{"formula": "2-atom Zn cluster on the Mo(110) surface", "case": "lowest form found, unreacted with the surface", "xc": "PBEsol", "remark": "the same calculation in r2SCAN+rVV10 missed its lab check", "Eb/n relative to isolated adatoms (positive = attractive) [eV]": 0.10, "ΔE for detaching one adatom to infinite separation on the surface [eV]": 0.20, "excess energy per atom relative to the bulk metal [eV]": -0.34, "Eb/n relative to isolated gas-phase atoms (positive = bound) [eV]": 1.93}
{"formula": "diamond cubic Si", "sg": "Fd-3m", "case": "Bi on Si's site next to interstitial Si, net spin 0 μB at charge +1 and 1 μB at charge 0, in a metastable form at charge +1", "xc": "DD-r2SCAN + one-dimensional multiphonon theory with HSE06 coupling", "remark": "it has rearranged away from the named sites; other routes probably dominate; such values missed their lab check badly, and real capture can be far faster", "hole capture cross-section σp at 300 K via direct multiphonon emission, defect charge q = 0 before capture [cm²]": 1.2e-23}
{"formula": "adsorbed Co3 cluster on an α-cristobalite SiO2(101) slab with areal densities of 2.4 nm⁻² for OSi(CH3)3 and 2.4 nm⁻² for OH", "case": "unreacted with the surface", "xc": "PBEsol", "remark": "the same calculation in r2SCAN+rVV10 missed its lab check; may include a change of the surface itself; an atom lies within the surface; rests on an intact structure that is metastable against reacting with the surface; the flat form isn't level", "total energy difference, heaped or upright configuration minus flat-lying configuration [eV]": -0.04}
{"formula": "ruthenium substituting for Al at the Σ11 (113)[1-10] symmetric tilt grain boundary in L1₂ Al3Sc", "case": "1.81 solute atoms per nm²", "xc": "r2SCAN", "remark": "the solute's site lies off the boundary plane", "nearest-neighbour Ru–Al spacing (minimum) [Å]": 2.71, "nearest-neighbour Ru–Sc spacing (minimum) [Å]": 2.90, "Q_Bader of solute Ru [e]": -2.39, "change in grain boundary normal expansion with respect to the clean boundary [Å]": -0.05}